Task: estimate the DFT-PBE result for the (110) surface of NiCuAl2 [P4/mmm] (6.2 Å film).
Answer: mean distance to the nearest neighbour 2.499 Å, distance between the film's outermost nuclei 4.286 Å and shortest distance between two atoms 2.416 Å

Task: estimate the DFT (r2SCAN) result for a (0 0 1) slab of Cd2P3I [C2/c] (7.4 Å film).
Answer: mean distance to the nearest neighbour 2.462 Å, distance between the film's outermost nuclei 6.051 Å and shortest distance between two atoms 2.177 Å

Q: What does DFT-PBEsol give for a (1 0 0) slab of In5P3As2 [I-4m2] (8.4 Å film)?
A: The mean distance to the nearest neighbour is 2.546 Å, the distance between the film's outermost nuclei is 6.944 Å and the shortest distance between two atoms is 2.514 Å.

Q: What does DFT-PBEsol give for a (1 1 0) slab of LiGd [Pm-3m] (5.2 Å film)?
A: The mean distance to the nearest neighbour is 3.208 Å, the distance between the film's outermost nuclei is 3.788 Å and the shortest distance between two atoms is 3.111 Å.

Q: What does DFT-PBE give for a (10-11) slab of Ga2La [P6/mmm] (5.7 Å film)?
A: The mean distance to the nearest neighbour is 2.804 Å, the distance between the film's outermost nuclei is 3.376 Å and the shortest distance between two atoms is 2.641 Å.

Task: estimate the DFT-PBEsol result for the (0001) surface of hexagonal Na3Sb [P63/mmc] (14.2 Å film).
Answer: mean distance to the nearest neighbour 3.092 Å, distance between the film's outermost nuclei 12.40 Å and shortest distance between two atoms 3.064 Å

Task: estimate the DFT-PBEsol result for a (1 1 0) slab of CoFe4 [I4/m] (13.3 Å film).
Answer: mean distance to the nearest neighbour 2.406 Å, distance between the film's outermost nuclei 12.28 Å and shortest distance between two atoms 2.351 Å

Task: estimate the DFT-PBE result for a (1 0 0) slab of PdTiSi2 [Pmn2_1] (3.9 Å film).
Answer: mean distance to the nearest neighbour 2.487 Å, distance between the film's outermost nuclei 2.373 Å and shortest distance between two atoms 2.471 Å

Q: What does DFT (LDA) give for a (1 0 0) slab of InAu3 [Pmmn] (7.0 Å film)?
A: The mean distance to the nearest neighbour is 2.895 Å, the distance between the film's outermost nuclei is 4.981 Å and the shortest distance between two atoms is 2.869 Å.

Task: estimate the DFT-PBEsol result for a free-standing 2D crystal of BiSb3Se6.
Answer: mean distance to the nearest neighbour 2.804 Å, height between the outermost atoms 6.901 Å, lattice constant a 4.022 Å, lattice constant b 6.983 Å and mean distance from Se to its 3 nearest neighbours 2.856 Å

Q: What does DFT-PBE give for a (1 0 0) slab of Ni2FeMn [I-4m2] (5.3 Å film)?
A: The mean distance to the nearest neighbour is 2.461 Å, the distance between the film's outermost nuclei is 3.699 Å and the shortest distance between two atoms is 2.419 Å.

Q: What does DFT-PBEsol give for a (0 1 0) slab of Zn3S2Se [Imm2] (11.6 Å film)?
A: The mean distance to the nearest neighbour is 2.302 Å, the distance between the film's outermost nuclei is 9.949 Å and the shortest distance between two atoms is 2.254 Å.